DFT results

Compound  Symmetry  Functional  Result
orthorhombic Cu2TaSrAs3  Cmce, No. 64  DFT (r2SCAN)  volume 22.5 Å³ per atom
triclinic RuSi3  P1, No. 1  DFT (r2SCAN)  formation energy -0.33 eV per atom